Simulation summary

ωB97M-V//PBE0-D3(BJ) predicts that the gas-phase reaction Ru(allyl)2(CO)2 → Ru(allyl)(CO)2 + allyl (remark: not checked against measurements; unsure, as CCSD(T) disagrees) has a bond dissociation energy at 298 K (as an enthalpy) of 238.2 kJ mol⁻¹, a ΔG_rxn at 298 K and 1 bar of 176 kJ mol⁻¹, a ΔG_rxn at 500 K and 1 bar of 134 kJ mol⁻¹ and a ΔG_rxn at 700 K and 1 bar of 92 kJ mol⁻¹.